Computed values

When a Ga atom (with a share of the trapped electrons; neighbours O at 1.87, 1.87 and 1.93 Å; nearest metal Zn at 2.32 Å; 3.42 Å from the defect) at an O vacancy holding one H (charge -1; as H on metal; the missing O was bonded to 1 In and 2 Zn; nearest metals Zn at 1.9 Å, In at 2.4 Å, Zn at 2.8 Å, Ga at 3.2 Å and Ga at 3.4 Å) in low-density amorphous InGaZnO₄ (5.24 g/cm³) is calculated with HSE06 on r2SCAN geometries (remark: such values missed their lab check; a learned potential made the glass; metals trap two of the electrons, and in HSE06 such forms are almost never as stable as charge +1), the C_Q (e²qQ/h) of ⁷¹Ga is -23.4 MHz and the quadrupolar asymmetry is 0.79.